Simulation summary

## Fe6Ga4Ge5Si3 in Amm2
HSE06 results
remark: doubtful: it includes the strain energy of another functional's geometry
excess enthalpy over a mechanical mixture of Cmcm Fe3Ga2Si4 and Cmcm Fe3Ga2Ge4: 136.9 meV/atom